DFT results

LDA run on PbLiNaK₂O₄ [Cm, no. 8] finished: theoretical lowest direct bandgap = 1.032 eV
DD-r²SCANH run on AlNaMg₂Te₄ [I4̄2m, no. 121] finished: theoretical lowest direct bandgap = 3.712 eV